When MgSnO3 (magnesium metastannate) (space group R-3) (R-3 ordered phase, 62% dissimilar pairs) is calculated with MACE-MPA-0 (machine-learned potential), the E − E(R-3 order, 25% unlike pairs) is 114.1 meV per atom.